Within r2SCAN+rVV10, a freestanding rutile-type TiO₂ (P42/mnm) nanosheet with (001) faces and a thickness of 10 cation layers (double-sided adsorption, 2 H₂O per side per (2×2) cell of 84 Å²) (remark: not checked against measurements; these methods wrongly put other TiO2 phases below rutile) is found to have an energy relative to the bulk rutile (P42/mnm) phase and free H2O at 0 K of 295.3 meV per cation.